RuF on Ru(0001) with 5.9 preadsorbed I atoms per nm², periodic surface cell of 1.02 square nanometres by rev-vdW-DF2 => nearest-neighbor distance from adsorbate Ru to surface Ru 2.60 angstrom, shortest F–Ru bond length between adsorbate and surface 2.14 angstrom, intramolecular Ru–F bond length of the adsorbed species 2.07 angstrom